DFT results

[optB86b-vdW] hexagonal ZnIn2S4 in P-3m1, Pb(In) defect (6-fold site), 1 in every 12 substituted (remark: doubtful): total magnetization of the cell = 0.334 μB, largest local spin magnetic moment μ_spin = 0.051 μB
[PBEsol] Mn10FeNiCo8 in I4/mmm: average volume per atom = 11.1 Å³/atom
[r2SCAN+rVV10] NiBiSe in P213, (001)-oriented surface, slab thickness = 6.1 Å: surface formation energy = 0.69 J/m²
[HLE16] KZrSe2F in P21/m, (010) surface, 5.7 Å film: IP = 5.91 eV
[r2SCAN] Sc2InN3 in P4/mmm, neutral V(Sc) defect (site 2 of 3), simulation box of 48 atoms: theoretical maximum gap around the Fermi energy = 0.945 eV, theoretical energy gap between occupied and unoccupied states = 0.000 eV
[LDA] IrS2O8 in C2/m, F(O) defect (site 1 of 3), 1 in every 24 substituted (remark: doubtful: the cells may be in different spin or electronic states, so their differences needn't come from the stated change): total magnetization of the cell = 0.321 μB, largest local spin magnetic moment μ_spin = 0.219 μB
[PBEsol] CrPt6Au in P4/mmm, Ga(Au) defect, 1 in every 4 substituted: mean density of states in a window of roughly ±0.4 eV centred on E_F = 1.037 states/eV per atom, spin polarisation of the electronic states near the Fermi level = 33.08 %, largest local spin magnetic moment μ_spin = 2.303 μB
[PBEsol] Pd4AgAu3Zn2 in Amm2: ΔH_f = -0.31 eV per atom
[r2SCAN+D3(BJ)-ATM] HfTiSnS6 in P3m1, neutral V(Hf) defect, supercell size: 36 atoms, reference: pure elements: formation enthalpy = 9.85 eV
[r2SCAN] YWN3 in R3c, neutral Y(W) defect, simulation box of 40 atoms: total magnetization of the cell = 3 μB, largest local spin magnetic moment μ_spin = 0.389 μB
[PET-MAD-S 1.6 (machine-learned potential)] NbW2Mo3 in Cmmm, (010) surface, 9.5 Å film: surface formation energy = 3.81 J/m²
[TM] In2NP in P3m1: theoretical energy gap between occupied and unoccupied states = 0.000 eV
[r2SCAN+SOC] YScIn2N4 in P21/m (remark: doubtful): m_h* (harmonic average over directions) = 0.534 m₀
[LDA] TaW2MoS8 in Cm, Se(S) defect (site 1 of 8), 1 in every 32 substituted (remark: doubtful: it includes the strain energy of another functional's geometry): substitution energy = 0.77 eV
[PBEsol] PtSnSe in Pca21: ΔH_f = -0.61 eV per atom
[PBEsol] CaGa3Al in I4mm, Ge(Al) defect, 1 in every 9 substituted: substitution energy = 0.06 eV
[r2SCAN] LaAg2Al2 in I4/mmm, In(Ag) defect, 10% In substitution: unit-cell parameter a = 4.511 angstrom, c-axis length = 10.66 angstrom, mean dopant-site bond length (CN = 4) = 2.755 angstrom, ΔV_atom/V_atom = 0.882 %
[HSE06] Ta2NbW5 in I4/mmm, (100)-oriented surface, slab thickness = 11.3 Å: theoretical energy band gap = 0.00 eV
[r2SCAN] Ca2SnO4 in Pbam: ΔH_f = -2.73 eV per atom
[r2SCAN] L10 AuCu in P4/mmm, Co(Cu) defect, 1 in every 16 substituted (remark: doubtful): spin polarisation of the electronic states near the Fermi level = -13.62 %
[vdW-DF3-opt1] Zr2TiZn3 in P4/mmm: mean density of states in a window of roughly ±0.2 eV centred on E_F = 0.359 states/eV per atom
[r2SCAN] Sc3Rh2In3 in P-62m, (10-10)-oriented surface, slab thickness = 6.4 Å: theoretical energy band gap = 0.00 eV
[r2SCAN] ZrRuCoGa in F-43m, (110)-oriented surface, slab thickness = 10.8 Å: work function = 4.14 eV
[HSE06] KAuBr3 in C2/m, (100)-oriented surface, slab thickness = 21.5 Å (remark: doubtful: it includes the strain energy of another functional's geometry): surface formation energy = 0.12 J/m²
[PET-OMat-S (machine-learned potential)] InAlS2 in C2/m, Cl(S) defect (2-fold site), 1 in every 16 substituted: substitution energy = -0.57 eV
[HISS] TaNb3Co6Cu2 in Cm: mean density of states in a window of roughly ±0.4 eV centred on E_F = 0.597 states/eV per atom
[r2SCAN] Sc4GeTeSe2 in P2/m: unit-cell parameter a = 6.828 angstrom, cell parameter along the b axis = 3.940 angstrom, c-axis length = 6.925 angstrom
[PBEsol] Ag3Cu7 in P4/mmm, (110)-oriented surface, slab thickness = 6.0 Å: surface formation energy = 1.49 J/m²
[r2SCAN] Ti2NbAl9 in C2/m, Ge(Al) defect (site 2 of 5), 1 in every 27 substituted: unit-cell parameter a = 9.381 angstrom, cell parameter along the b axis = 3.818 angstrom, c-axis length = 11.47 angstrom, mean dopant-site bond length (CN = 12) = 2.823 angstrom, ΔV_atom/V_atom = -0.253 %
[HSE06] HfTaPt2Si2 in Pmn21: mean density of states in a window of roughly ±0.4 eV centred on E_F = 0.352 states/eV per atom, enthalpy of mixing ΔH_mix from the Pnma end members HfPtSi and TaPtSi = 12.42 meV atom⁻¹
[r2SCAN] BiSbIn6S12 in Pm: average volume per atom = 24.0 Å³/atom
[r2SCAN-L] TiTaWMo in F-43m: mean density of states in a window of roughly ±0.4 eV centred on E_F = 1.227 states/eV per atom